DFT results

Hf₃VSe₆Te₂ (Pm, no. 6), 2D sheet, 1 layer
functional: r²SCAN+D3(BJ)
mean distance to the nearest neighbour: 2.638 Å
height between the outermost atoms: 3.730 Å
lattice constant a: 6.473 Å
lattice constant b: 7.449 Å